scheelite-type NaBiMo2O8 [I-4, tetragonal] / HSE06 / computed band gap: 3.66 eV
orthorhombic VO [Cmc2_1, orthorhombic] / r²SCAN+U+rVV10 / net magnetic moment: 0.00 μB/atom
monoclinic OsVF8 [C2/m, monoclinic] / r²SCAN+U / volume: 14.6 Å³/atom
hexagonal KMgP [P6_3/mmc, hexagonal] / LAK / volume: 27.2 Å³/atom
monoclinic KAgBeF5 [C2/c, monoclinic] / r2SCAN / formation energy: -2.58 eV/atom
tetragonal K2MgCrF6 [P4/mmm, tetragonal] / PBE+U / largest atomic moment: 3.14 μB / magnetisation: 0.00 T / lead of parallel spins over the best other order: -8 meV per magnetic atom
tetragonal BaGaAlTe4 [P4/nbm, tetragonal] / r²SCAN+rVV10 / computed band gap: 1.30 eV
SrCrSiO4 [C2/c] / r²SCAN+U / volume: 13.4 Å³/atom
triclinic NbICl [P-1, triclinic] / r²SCAN+rVV10 / computed band gap: 0.38 eV
rhombohedral NaGeCl3 [R-3, rhombohedral], gap: G0W0, wavelength: 589, thickness: 500 / G₀W₀@r²SCAN / computed band gap by G0W0 to which the spectrum is moved: 5.99 eV
orthorhombic La2SeS2 [Pnma, orthorhombic], gap: HSE06, wavelength: 589, thickness: 500 / r²SCAN+D4 with independent particles and HSE06's gap, at long wavelengths / long-wave refractive index by independent particles: 2.66 / long-wave birefringence by independent particles: 0.038
Re2B [Pnma] / PBE / net magnetic moment: 0.00 μB/atom